Zr₄Ag [I4/mmm], Au_Ag, 1 in 5; r2SCAN+SOC (remark: doubtful: it includes the strain energy of another functional's geometry); substitution energy -1.16 eV
Au₃InSnBi [R3], Biᵢ×, 24-atom cell, from the pure elements; MS0 (remark: doubtful: it includes the strain energy of another functional's geometry); E_form 0.18 eV
Rb₂VF₄ [I4/mmm], Va_Rb×, 28-atom cell; PBEsol (remark: doubtful); total magnetization of the cell 0.090 μ_B; largest single-site spin moment (m_max) 2.146 μ_B
La2Cu4Ge3As [P4mm], Bi substituting for Ge (site 1 of 3), 1 in 9; PET-MAD-S 1.6 (machine-learned potential); substitution energy 0.73 eV
Ru2CoAl3 [P-3m1], Ni substituting for Ru, 1 in 12; vdW-DF2; average DOS within approximately ±0.4 eV of the Fermi level 0.620 states/eV per atom
Cu3CdSn2O6 [P4mm]; r2SCAN+rVV10; lattice parameter along the a axis 3.894 Å; c lattice constant 10.04 Å; crystal density 6.941 g/cm^3; average nearest-neighbor distance ⟨dNN⟩ 2.053 Å; mean bond length at the Cd site for 8-fold coordination 2.539 Å
BaUSi₂O₈ [Cmcm], Hᵢ×, 24-atom cell; PBEsol; computed largest gap near EF 1.542 eV; computed occupied-unoccupied gap 1.542 eV
(001) YGaF₆ surface [Fm3̄m], 8.1 Å film; PBEsol; ionisation energy 9.05 eV
BSe [R3m]; rVV10; hole effective mass (harmonic mean over directions) 0.590 m_e
PdNiZn₅ [P4/mmm], Al_Zn (14-fold site), 1 in 20; LDA; average DOS within approximately ±0.4 eV of the Fermi level 0.362 states/eV per atom
MnCoNi₂ [I4/mmm]; LDA (remark: doubtful: it includes the strain energy of another functional's geometry); E_form 0.04 eV/atom
EuCa6 [R-3]; PBEsol; average DOS within approximately ±0.4 eV of the Fermi level 1.734 states/eV per atom; electron spin polarization in an energy window around EF 24.71 %; largest single-site spin moment (m_max) 7.120 μ_B